Calculated properties

DFT (PBEsol) predicts that CoFe (space group Cmm2) ((010) in-plane biaxial strain of +4.5%) has a density of states at the Fermi level of 1.114 states/eV per atom, a spin polarisation near the Fermi level of -62.68 %, a largest spin moment on one atom of 2.564 μB and a mean in-plane stress, positive in tension of 14.47 GPa. Measurements on unstrained CoFe (Pm-3m) find an ordered moment of 2.9 μB (for Fe). DFT (PBE) predicts that V₂CO (space group R3̄m) has a density of states at the Fermi level of 0.512 states/eV per atom and a mean Fermi velocity of 4.223 10⁵ m/s.